Computed values

formula & space group & method & result \\
\hline
PrGaTe2 & Pmc21 & r2SCAN+rVV10 & density 6.37 g/cm³; energy above competing phases 59 meV/atom; states at Fermi level 0.15 per eV per atom \\
trigonal BaZnOTe & P3m1 & DFT-r2SCAN & density 5.60 g/cm³; energy above competing phases 51 meV/atom; cohesive energy 3.98 eV/atom \\
GeTe2 & P-3m1 & r2SCAN+rVV10 & density 6.67 g/cm³; energy above competing phases 97 meV/atom; cohesive energy 2.95 eV/atom; states at Fermi level 0.50 per eV per atom \\
CuHg2AlS4 & I-4 & r2SCAN+rVV10 & density 5.98 g/cm³; energy above competing phases 18 meV/atom; cohesive energy 3.30 eV/atom \\